DFT results

SevenNet-l3i5 (machine-learned potential) run on HgRh2Nb in I4/mmm, -2% equibiaxial strain in (001) finished: lowest optical phonon at the zone centre (negative if imaginary) = -73.66 cm⁻¹
r2SCAN run on Ir3CoTi2 in R-3m (remark: doubtful: the cells may be in different spin or electronic states, so their differences needn't come from the stated change) finished: volume = 14.7 Å³/atom
PBEsol run on Ba2ScAuO6 in Fm-3m, on the lattice of Ba2YAuO6 finished: computed band gap = 1.20 eV
HISS+SOC run on Ga2Ag2S3Te in P3m1, at 1 GPa finished: computed band gap = 0.00 eV
r²SCAN+SOC run on Pt2Nb in Immm, (001) biaxial strain, ε_∥ = +1.6%, ε_⊥ = 0 finished: density of states within about 0.2 eV of the Fermi level = 0.579 states/eV per atom, mean Fermi velocity = 5.722 10⁵ m/s, energy relative to the unstrained cell = 15.01 meV/atom, mean in-plane stress, positive in tension = 9.063 GPa
HSE06 run on InGaBAlP4 in Pm finished: computed band gap = 1.24 eV
HSE06 run on SnSr2S4 in P21/m (remark: without LO-TO splitting) finished: highest zone-center phonon = 389 cm-1
PET-OMat-S (machine-learned potential) run on Bi2SnZn in I-42d, uniaxial strain ∥ [001]: +0.75% finished: lowest optical phonon at the zone centre (negative if imaginary) = 34.96 cm⁻¹
HSE06+D3 run on CdI2-type SiS2 in P-3m1, -1% uniaxial strain along [11-20] finished: mean transverse strain = 0.159 %
WC run on NiPd2Zn in Fm-3m finished: magnetic moment = 0.12 μB/atom
r²SCAN+rVV10 run on Pd4Cr in I4/m (remark: not the ground state) finished: computed band gap = 0.00 eV
HSE06 run on AlPtRuNb in I-4m2 finished: elastic constant C33 = 400.5 GPa, elastic constant C44 = 81.24 GPa, Poisson's ratio (Hill average) = 0.341